* tetragonal Na4Ag4SeSTe2 (#107), Mn-on-Ag substitution, 1 out of 8: GGA-PBEsol (remark: doubtful: the moment doesn't fit the electron count, so bands are partly filled on this k-mesh) net spin moment of the cell 4.74 μB, largest spin moment on one atom 3.920 μB
* rhombohedral InGaPSb (#160), neutral Sb vacancy defect (next to 1 Ga and 3 In), calculated in a cell of 32 atoms: GGA-PBEsol (remark: doubtful) net spin moment of the cell 0.332 μB, largest spin moment on one atom 0.020 μB
* rhombohedral Al5As4Sb (#160), Si-on-Al substitution (site 1 of 5), 1 out of 20: DFT-LDA (remark: doubtful) net spin moment of the cell 0.491 μB, largest spin moment on one atom 0.132 μB
* CdSnO3 (C2/m), N substituting for O (next to 3 Cd and 1 Sn), 16.7% N: PBE+D3(BJ) net spin moment of the cell 1 μB, largest spin moment on one atom 0.294 μB